First-principles data

DFT (r2SCAN) predicts that CaHgO6Ti2 (Pmc2_1) has a bulk modulus B0 of 138 GPa.